Computed values

r2SCAN predicts that HfScTe2 (P63/mmc, hexagonal) has a shear modulus μ of 57 GPa and an E of 140 GPa.